Calculated properties

1. unsupported (0001) nanosheet of 7 cation layers taken from the wurtzite polymorph of ZnO (P6_3mc), 2×2 cell, with 2 × (OH⁻ added on the positive face and H⁺ added on the negative face), doped with 1 Ca for Zn per 36 Å² cell, dopants in the outermost cation layer at the polarization's positive face: r2SCAN+rVV10 (remark: not checked against measurements) effective coordination number averaged over Ca sites 4.8, avg. bond length (Ca) 2.292 angstrom, average atoms-in-molecules (AIM) charge on calcium 1.60 e, mean bond-vector change far from the dopant atoms 0.00 angstrom
2. a-InGaZnO (In:Ga:Zn = 1:1:4), O atom (bonded to 1 In, 1 Ga and 2 Zn; 2.73 Å from the defect) at an O vacancy holding two H (charge +2; as one H on metal and a hydroxyl; the missing O was bonded to 1 In, 1 Ga and 2 Zn; nearest metals Ga at 1.9 Å, Zn at 2.0 Å, In at 2.6 Å, Ga at 3.3 Å and Zn at 3.5 Å): r2SCAN (remark: such values missed their lab check; a learned potential made the glass; the structure isn't a minimum in HSE06) C_Q(¹⁷O) 2.00 MHz, EFG asymmetry parameter η 0.58
3. gaseous SiCl3(OCH2CF3), name: trichloro(2,2,2-trifluoroethoxy)silane: binary-encounter-Bethe (BEB) theory on G0W0 levels//ωB97X-D3(BJ) (remark: not checked against measurements) electron kinetic energy at the ionisation cross-section peak (E_peak) 86 eV
4. ZrO2(-111) (monoclinic phase, bare surface), ligand transfer O* + CF4 → O-CF3* + F*, which hands F to a top Zr atom (originally bonded to 6 O), 1.33 nm² cell: transition-state theory on RPBE//r2SCAN+rVV10 (remark: not checked against measurements) log10 r (r in s⁻¹ per free site) from the gas phase at 1 Torr, 150 °C -26.0, log10 r (r in s⁻¹ per free site) from the gas phase at 1 Torr, 250 °C -20.6, log10 r (r in s⁻¹ per free site) from the gas phase at 1 Torr, 350 °C -16.9
5. α-quartz SiO2, gold atom occupying a silicon lattice site, in its lowest form at each charge: HSEsol (remark: the supercell may bias an open shell's anisotropy; not checked against measurements) lowest principal elastic dipole moment at charge +1 and EF = Ev (positive sign: defect expands the lattice) -2.8 eV, median eigenvalue of Pij for q = +1 and EF = Ev (positive = lattice expansion) 3.0 eV, largest principal value of the elastic dipole tensor in charge state +1 with the Fermi level at the VBM (positive for lattice expansion) 12.1 eV
6. amorphous In-Ga-Zn oxide (In:Ga:Zn = 3:1:1), O atom (bonded to 3 In and 1 Zn; to 3 In without the defect; 3.10 Å from the defect) at an O vacancy holding one H (charge -1; as H on metal; the missing O was bonded to 4 In; nearest metals In at 2.1 Å, In at 2.1 Å, In at 2.5 Å, In at 2.6 Å and In at 2.8 Å): r2SCAN (remark: not checked against measurements; a learned potential made the glass; it may ionize in a larger cell; metals trap two of the electrons, and in HSE06 such forms are almost never as stable as charge +1; without the cell's charged background, about 0.2 eV higher per unit of positive charge; with the core hole its sign may differ) initial-state oxygen 1s core-electron binding energy minus its mean value in the film without defects -0.15 eV, O 1s BE shift (initial state only, same atom, defective minus pristine) 0.04 eV
7. alpha-Al2O3 [#167], pair made of a carbon atom occupying an oxygen lattice site and a zirconium atom occupying an aluminum lattice site, charge 0, spin 1/2, about C1 symmetry, nucleus: Al with 5 O at 1.83 to 2.07 Å and 1 C at 1.94 Å, 1.94 Å from the atom with the most spin: HSE06 (remark: the isotropic part lacks core polarization) smallest-magnitude principal value of the ²⁷Al hyperfine tensor -22.6 MHz, ²⁷Al principal hyperfine constant Aii (middle in magnitude) -29.4 MHz, principal ²⁷Al hyperfine coupling of largest magnitude -29.8 MHz
8. a-InGaO (In:Ga = 1:2), O atom (bonded to 3 In and 1 Ga; 2.97 Å from the defect) at an O vacancy holding two H (charge +2; as one H on metal and a hydroxyl; the missing O was bonded to 1 In and 2 Ga; nearest metals Ga at 1.9 Å, In at 2.2 Å, Ga at 2.5 Å, Ga at 2.8 Å and Ga at 3.6 Å): r2SCAN (remark: such values missed their lab check; a learned potential made the glass) C_Q(¹⁷O) -1.34 MHz, EFG asymmetry parameter η 0.70
9. CHCCHCCO adsorbate on Rh(100): detailed balance with unit sticking on rev-vdW-DF2 (remark: this method missed its lab check on binding energies) lg(k_des/s⁻¹) at T = 200 °C -42.1, lg(k_des/s⁻¹) at T = 300 °C -31.3, lg(k_des/s⁻¹) at T = 400 °C -23.7
10. single Co adatom on Cu(111) with 0.25 ML Ir substituted into the top layer: r2SCAN+rVV10 (remark: the added element's arrangement is assumed) shortest distance to an Cu atom at the transition state of the lowest-barrier hop 2.32 angstrom, height above the topmost atom of the clean surface at the saddle point of the lowest-barrier hop 1.75 angstrom, Bader charge at the transition state for the most favourable hop 0.33 e, abs(ms) of the adatom from Hirshfeld partitioning, saddle point of the lowest-barrier hop 2.15 μ_B
11. hexagonal SiC [#186], C substituting for Si at the Si core of an intrinsic (vacancy-type) Frank partial, 4H polytype, Burgers vector 1/4[0001], line along ⟨11-20⟩, fault plane (0001), lowest core structure found, one defect per 12.3 Å of line: r2SCAN (remark: this method missed its lab check in Si) binding energy to the dislocation in charge state 0 (positive = attractive) 1.75 eV
12. RuSi [Pm-3m], dissolved Nb, rich limits set by the pure elements or spontaneous vacancies, ignoring other compounds: r2SCAN (remark: this method missed its lab check; may not be converged with the cell's size; this route is in doubt) equilibrium activation energy for diffusion by the Ru vacancy mechanism, relative to its most stable site (Ru-rich limit) 4.38 eV, equilibrium activation energy Q for diffusion via Si vacancies in the Ru-rich limit, measured from its lowest-energy site 4.06 eV, equilibrium activation energy Q for diffusion via Ru vacancies in the Si-rich limit, measured from its lowest-energy site 4.11 eV, equilibrium activation energy for diffusion by the Si vacancy mechanism, relative to its most stable site (Si-rich limit) 4.87 eV